Simulation summary

Cd2ZnF2Br4 [I4/mmm] was studied in GGA-PBEsol (remark: doubtful: the cell and its end members may not have kept one structure), where its energy relative to the composition-weighted average of Cd3F2Br4 and Zn3F2Br4 in their I4/mmm forms equals 17.20 meV/atom.